Crystal & Symmetry & Case & Theory & Result \\
\hline
Cu2SiO3 & Cmc2_1 & - & DFT-r2SCAN & rigidity modulus 16 GPa; E 45 GPa \\
Bi2SnSb2 & P-3m1 & start: r²SCAN & G0W0 from r²SCAN & hot-electron lifetime at 2 eV (G0W0) 9.2 fs; inelastic mean free path of electrons at 2 eV from one-shot GW 10.1 nm; hot-hole lifetime at 2 eV (G0W0) 9.9 fs; hole IMFP at 2 eV (G0W0) 8.0 nm; inelastic mean free path of electrons at 5 eV from one-shot GW 1.8 nm \\
GeO (110) surface & P2_12_12_1 & - & DFT-r2SCAN & E_surf 0.3 J m-2 \\
W2Hf3Si3B & P6_3/mcm & - & DFT-r2SCAN & calculated density 12.23 g/cc; ΔE vs. competing phases 53 meV per atom; cohesive energy per atom 6.81 eV/atom; density of states at the Fermi level 0.39 per eV per atom \\